Computed values

crystal & symmetry & case & functional & remark & result \\
\hline
PdAg$_5$ & Cmmm & (100) slab, 4.0 Å thick layer & vdW-DF2 & - & work function 5.0 eV \\
MoCo$_2$Al & P4/mmm & - & MS1 & doubtful: it includes the strain energy of another functional's geometry & formation energy -0.3 eV per atom \\
CaRhCoP$_2$ & I$\bar{4}$m2 & - & DFT (PBEsol) & without LO-TO splitting & highest zone-center phonon frequency 375 cm⁻¹ \\
FeCo5Pd2 & P3m1 & - & DFT (PBEsol) & - & bulk modulus 222 GPa \\
La$_2$NiGa$_6$ & Fm$\bar{3}$m & (111) slab, 10.2 Å thick layer & SOGGA & - & work function 3.8 eV \\
CaPS$_3$ & C2/m & - & PET-MAD-S 1.6+D3(BJ) (machine-learned potential) & - & volume 24 Å³ per atom \\
PbB$_2$Se$_4$ & I422 & (100) slab, 14.8 Å thick layer & hybrid DFT (HSE06) & - & ionization potential 6.0 eV \\
Ca$_2$Pd$_2$Cu$_4$P$_5$ & I4/mmm & - & DFT (PBEsol) & - & density of states within about 0.4 eV of the Fermi level 0.290 states/eV per atom \\
Ta$_2$WTiC$_4$ & - & (100) thin film, roughly 9 Å in thickness, outermost Ti sites occupied by Hf & hybrid DFT (HSE06) & - & calculated band gap 0.0 eV \\
chalcopyrite magnesium germanium diphosphide & - & Br$_{\mathrm{P}}$ center, 1 out of 16 & hybrid DFT (HSE06) & - & lattice constant a 5.734 Å; lattice constant c 10.90 Å; mean distance from the doped site to its 4 nearest neighbours 2.700 Å; change in volume per atom 1.620 % \\
Ir2Co2PtAl5 & P-1 & Pb substituting for Al (next to 6 Al, 3 Co, 4 Ir and 1 Pt), 1 in 15 & DFT-LDA & - & density of states within about 0.4 eV of the Fermi level 0.374 states/eV per atom \\
Ba$_3$Mn$_2$CoO$_9$ & R3m & V$_{\mathrm{O}}^{0}$ center (site 2 of 3), 30 atoms per supercell & DFT (r2SCAN) & - & net spin moment of the cell 1.999 μB; largest spin moment on one atom 2.558 μB \\
Ni3Ti-type TiPt$_3$ & - & Mg$_{\mathrm{Ti}}$ center (site 2 of 2), 1 out of 12 & r2SCAN+SOC & - & density of states within about 0.4 eV of the Fermi level 0.458 states/eV per atom \\
La$_3$TaO$_7$ & P$\bar{1}$ & N$_{\mathrm{O}}$ center (site 6 of 7), 1 out of 28 & DFT (r2SCAN) & doubtful: two programs disagree under PBEsol & largest spin moment on one atom 0.703 μB \\
Sr$_2$IrPt$_3$Ge$_4$ & C222 & La$_{\mathrm{Sr}}$ center, 1 out of 6 & DFT (PBEsol) & - & density of states within about 0.4 eV of the Fermi level 0.454 states/eV per atom \\
Sc5HfN6 & C2/m & - & HSE03 & - & density of states within about 0.4 eV of the Fermi level 0.110 states/eV per atom \\